Calculated properties

At the r2SCAN+rVV10 level, trigonal MgCdSeS (space group No. 156) shows a √⟨u_c²⟩ of S at 298 K of 0.118 Å and a r.m.s. amplitude of thermal vibration of S transverse to the c-axis at T = 298 K of 0.111 Å.
At the r²SCAN level, orthorhombic PbLa3VO8 (space group No. 63) shows a wavenumber of the most intense infrared band of 789 cm^-1, an IR intensity of the most intense mode of 1863 km/mol, a total infrared absorption intensity of 11817 km/mol and an ωLO,max of 874 cm^-1.
According to r²SCAN, tetragonal BaLaMgRuO6 (space group No. 82) (remark: has imaginary modes; without LO-TO splitting) has a highest Γ-point phonon frequency of 728 cm^-1.
At the r2SCAN + spin-orbit coupling level, Sc2Se3 (space group C2/m) (remark: The undoped crystal's own electrons and holes change the coefficient by 10 μV/K or more up to 10¹⁸ per cm³ at 900 K, and the second set's often at heavier doping and lower temperature too. Those values hang on the gap, and on giving electrons and holes the same relaxation time. r2SCAN usually makes a gap too narrow. HSE06 gives these bands a gap of 1.24 eV) shows a thermopower S (undoped, best-conducting direction, 600 K) of -125 uV/K, a thermopower S (undoped, best-conducting direction, 900 K) of -99 uV/K, an undoped Seebeck coefficient along the second-best conducting direction at 600 K of -54 uV/K, an undoped Seebeck coefficient along the second-best conducting direction at 900 K of -26 uV/K, an undoped Seebeck coefficient along the third-best conducting direction at 600 K of 41 uV/K and an undoped Seebeck coefficient along the third-best conducting direction at 900 K of -11 uV/K.
At the r²SCAN level, Dy3TaO7 (space group C2221) (at 300 K) shows a frequency ω at which the normalized cumulative κL reaches 50% of 50 cm^-1 and a frequency ω at which the normalized cumulative κL reaches 90% of 179 cm^-1.
According to HSE06 + spin-orbit coupling, n-type carriers in orthorhombic AlPSe2S2 (space group No. 16) has a Seebeck coefficient α for a doping density of 1e+18/cm³ at 900 K of -700 uV/K, a Seebeck coefficient α for a doping density of 1e+19/cm³ at 900 K of -502 uV/K, a Seebeck coefficient α for a doping density of 1e+20/cm³ at 900 K of -306 uV/K and a Seebeck coefficient α for a doping density of 1e+21/cm³ at 900 K of -119 uV/K.
According to r²SCAN, rhombohedral MgZnTi2O6 (space group No. 146) has an average on-site IFC (Mg) of 155 N/m, an average on-site IFC (Zn) of 132 N/m, an average on-site IFC (Ti) of 390 N/m and an average on-site IFC (O) of 215 N/m.
According to r2SCAN+U, monoclinic Mn2Ti3O8 (space group No. 12) has a constant-volume specific heat (Cv, 298 K) of 0.645 kJ/(kg K).
According to HSE06 + spin-orbit coupling, CdZn4Te4Se (space group Imm2) has an undoped a-axis Seebeck coefficient at 900 K of -504 uV/K, a thermopower S (undoped, b direction, 900 K) of -768 uV/K and an intrinsic c-axis thermopower at 900 K of -645 uV/K.
At the r2SCAN+rVV10 level, YI3 (space group R-3) (at 300 K) shows a median heat-carrier speed in the most thermally conductive direction of 0.89 km s⁻¹ and a median τph (heat carriers, highest-κ direction) of 11 ps.
At the r²SCAN level, Lu2WO6 (space group P2/c) shows a mean phonon frequency ⟨ω⟩ for Lu atoms of 134 cm^-1, a mean phonon frequency ⟨ω⟩ for W atoms of 203 cm^-1 and a mean phonon frequency ⟨ω⟩ for O atoms of 463 cm^-1.
At the r²SCAN level, LiLa(CN2)2 (space group P21/m) shows a C–N nearest-neighbor distance of 1.22 Å, a Li–N nearest-neighbor distance of 2.06 Å and a La–N nearest-neighbor distance of 2.59 Å.